compound	symmetry	case	theory	remark	A_iso(²⁹Si) [MHz]	²⁹Si anisotropic hyperfine parameter b (with A∥ = a + 2b) [MHz]
diamond cubic Si	Fd-3m	vacancy of Si, charge +1, spin 1/2, about D2d symmetry, nucleus: Si with 4 Si at 2.35 to 2.37 Å, 5.96 Å from the atom with the most spin, mean of 8 alike	HSE	the ground state is unsure; may not be the lowest state of this charge; not fully relaxed; not the lowest state that a search found; rough, as it's sensitive to the k-mesh; the isotropic part lacks core polarization	-3.57	-0.98